Crystal; Symmetry; System; Method; Remark; Result
short-circuited TiN(111)/Al₀.₆₇Sc₀.₃₃N(0001)/TiN(111) capacitor with a wurtzite film and Ti-terminated electrodes; -; 8 cation planes thick, ordered alloy with zigzag chains of the rarer cation, rock-salt TiN strained to fit the film, single domain, with 1/3 N added for each outermost cation at its top interface, polarized toward the top interface; RPBE on r2SCAN+rVV10 geometries; "not checked against measurements; the electrode is strained by up to 5.6%"; normal component of the electric field within the film (negative if directed against the polarisation) 5.1 MV/cm
diamond cubic Si; Fd-3m; Te on Si's site next to interstitial C, charge +2, C1 symmetry, local vibrational mode: the 4th highest of 5, mostly of atoms other than the defect's C; r²SCAN; -; "squared amplitude of the normalized mass-weighted eigenvector on a Si atom 1.80 Å from the defect C 0.41; normalised kinetic energy distribution (KED) weight of the Si atom contributing more to the mode out of 2 nearby 0.22; fraction of the mode's kinetic energy on a nearby Si atom (smaller contribution of 2 such atoms) 0.14; mode kinetic energy fraction on the defect C 0.06; squared amplitude of the normalized mass-weighted eigenvector on a Si atom 1.91 Å from the defect C 0.02"
bond scission of adsorbed SiH₃N(CH₃)₂ that gives N(CH₃)₂* and SiH₃* on the Si-terminated (110) surface of Mo₃Si; -; -; harmonic transition-state theory on r2SCAN+rVV10//rev-vdW-DF2; "the same calculation in rev-vdW-DF2 missed its lab check on barriers; the barrier may be too low, as DFT didn't follow the whole path"; "log10 of the forward rate constant in s⁻¹ at 200 °C -3.1; log10 of the forward rate constant in s⁻¹ at 300 °C -0.1; log10 of the forward rate constant in s⁻¹ at 400 °C 2.0; log₁₀(k_−1/s⁻¹), reverse step, per site with θ = 1 for each reacting adsorbate, T = 300 °C 3.1; log10 of the fraction of gas-phase collisions with the surface that lead to reaction at 300 °C 0.0"
surface decomposition of SiHF* to SiH* + F* on the Si termination of NiSi₂(111); -; -; r2SCAN+rVV10//rev-vdW-DF2; the same calculation in rev-vdW-DF2 missed its lab check; transition-state energy relative to the adsorbed reactant 0.61 eV
β-Ga₂O₃; C2/m, No. 12; Nᵢ center, q = 0, 3-coordinate O site, point group C1; r²SCAN; -; "N–O bond length at the defect 1.328 Å; net integrated spin magnetization 1 μ_B"
gas-phase reaction TaH3Cp2 → TaHCp2 + H2; -; -; RPBE//PBE0-D3(BJ); not checked against measurements; reaction enthalpy Δ_rH at T = 298 K 99.1 kJ/mol
dried amorphous SiO2, with strained, exposed Si and 1.4 free OH per nm²; -; "surface Si atom (bonded to 4 O, and to O of the adsorbate; 1.5 Å below the adsorbate-free surface's top heavy atom) beside intact adsorbed MeCHO, coverage 0.69 per nm²"; PBEsol ΔSCF on r2SCAN+rVV10 geometries; "its lab check passed, but had no case like this; one small patch, and a learned potential made the glass; the surface is metastable, as it has a lower form; at best metastable, as a reacted form is lower"; "Si 2p3/2 XPS binding energy referred to the vacuum level of the surface before adsorption and calibrated to a single measured peak 109.29 eV; Si 2p3/2 BE shift from the substrate signal 0.72 eV"
unsupported (101) slab of rutile GeO₂ (space group P42/mnm) containing 6 cation layers; -; 2×1 slab, coverage of 1 NH₃ per 46 Å² on each face; r2SCAN+rVV10; not checked against measurements; "surface stress along the 8.81 Å cell edge (tensile positive) 2.30 N/m; tension-positive surface stress at right angles to the cell's 8.81 Å side 2.96 N/m; absolute value of the shear surface stress τ_xy with x parallel to the 8.81 Å lattice vector 0.27 N/m"
*CH₃OH → *CH₃O + *H on the Al/Ni-terminated NiAl(110) facet; -; -; optB88-vdW//rev-vdW-DF2; not checked against measurements; ΔE_rxn (species adsorbed separately) -0.57 eV
HfCp2Me2 adsorbed on amorphous Si3N4 with 4.3 NH2 and 4.3 NH per nm²; -; coverage 0.86 × 10¹⁴ cm⁻², molecular state; r2SCAN+rVV10; "one small patch, and a learned potential made the glass; the surface is metastable, as it has a lower form"; "shortest nonbonded distance from C of the adsorbed species to H of the substrate surface 2.34 Å; largest change in Hf-C bond length on adsorption -0.018 Å"
non-crystalline TiO₂ with 4.1 surface OH groups per square nanometer; -; "reaction Ru(tmm)(CO)3 → Ru(tmm)(CO)2* + CO (Ru(tmm)(CO)3 = tricarbonyl(trimethylenemethane)ruthenium) at a full inhibitor layer of 3-hexyne (bound by hexyne + H* → C6H11*; 2.7 per nm²), less one molecule per cell,, 1.46 nm² periodic slab, gas held at 10 Pa"; transition-state theory on HSE06-D3(BJ)//r2SCAN+rVV10; "not checked against measurements; an unconfirmed saddle; one patch of a glass that a learned potential made; the separated products may be too high; with estimated vibrations"; "log10 of the net rate per site in s⁻¹ at 150 °C, ignoring competing reactions -13.0; log10 of the net rate per site in s⁻¹ at 250 °C, ignoring competing reactions -10.7; log10 of the net rate per site in s⁻¹ at 350 °C, ignoring competing reactions -9.1"
unmodified (1̄11) face of monoclinic-phase HfO₂; -; reaction Hf* + 2 BF3(g) → [2 B in Hf's place, with 2 F adsorbed]* + HfF4(g) at a top Hf atom (originally bonded to 6 O), 1.31 nm² supercell; ωB97M-V//r2SCAN+rVV10; not checked against measurements; ΔE_conv -1.95 eV
the reaction cyclo[CH(SiCl2)CHCHCHCH]* → cyclo[CH(SiCl)CHCHCHCH]* + Cl* on Co/Si-terminated CoSi(100); -; -; rev-vdW-DF2; -; "d(Si–Cl) at the transition state for the bond being cleaved 2.69 Å; transition-state imaginary-mode wavenumber with immobile slab atoms, sign dropped 78 cm⁻¹; net atomic Bader charges summed over the adsorbate in the transition state -0.90 e; zero-point vibrational energy correction to the forward reaction barrier 0.01 eV"
a single Mo adatom on W(110) with Cu in a quarter of its top layer; -; -; transition-state theory on PBEsol with r2SCAN+rVV10's prefactor; "not checked against measurements; the added element's arrangement is assumed"; "adatom hop rate per path along the easy diffusion direction at 25 °C 1.3e-05 s⁻¹; adatom hop rate per path along the easy diffusion direction at 100 °C 0.037 s⁻¹; adatom hop rate per path along the easy diffusion direction at 250 °C 330 s⁻¹; adatom hop rate per path along the easy diffusion direction at 400 °C 51000 s⁻¹"
clean amorphous InGaZnO₄ surface; -; C atom (bonded to 3 H and C) of intact adsorbed EtSH, at a coverage of 0.86/nm²; HSE06 ΔSCF on r2SCAN+rVV10 geometries; "not checked against measurements; one small patch, and a learned potential made the glass; at best metastable, as a reacted form is lower"; C 1s BE shift referenced to C with 3 H and one C as bonded neighbours in ethanethiol vapour -0.32 eV
gaseous AlMe2(OtBu); -; name: (tert-butoxo)dimethylaluminium; binary-encounter-Bethe (BEB) theory on Hartree-Fock orbitals with an ωB97M-V threshold; not checked against measurements; "Maxwellian EII rate coefficient at kT_e = 2 eV 3.3e-16 m³/s; Maxwellian EII rate coefficient at kT_e = 3 eV 3.1e-15 m³/s; Maxwellian EII rate coefficient at kT_e = 5 eV 2.3e-14 m³/s; Maxwellian EII rate coefficient at kT_e = 10 eV 1.3e-13 m³/s"